Calculated properties

## Ca-Mg-Pd compound CaMg₂Pd₉ [P4/mmm]
M11-L results
density of states within about 0.4 eV of the Fermi level: 0.566 states/eV per atom

## C1 Si1 Ti3 [Pnma], (001)-oriented surface, d_slab = 5.9 Å
DFT (r2SCAN) results
density of states within about 0.2 eV of the Fermi level: 0.961 states/eV per atom

## Sr3CaIr2Au2In8 [Cm]
PET-OMat-S (machine-learned potential) results
transverse speed of sound in a polycrystal: 1.637 km/s
elastic Debye temperature: 186.3 K

## Cu2HgSiS4 [Pmn21]
DSH results
calculated widest gap near the Fermi level: 2.204 eV
calculated gap between filled and empty levels: 2.204 eV

## Ca-Ga-Sn compound CaGa₂Sn [Pnma], (001)-oriented surface, d_slab = 11.3 Å
DFT (r2SCAN) results
calculated band gap: 0.0 eV

## Br4 Cs1 O2 Pu1 Rb1 [Cm]
TASK results
largest spin moment on one atom: 2.767 μB

## hafnium iridium arsenide Hf₄IrAs [P4/mcc], (101)-oriented surface, d_slab = 4.2 Å
MS-PBEl results
density of states within about 0.2 eV of the Fermi level: 0.978 states/eV per atom

## Y2ZnAl [Fm-3m], neutral Y vacancy, 32-atom cell, from the pure elements
DFT (LDA) results
remark: doubtful: it includes the strain energy of another functional's geometry
formation energy: 2.8 eV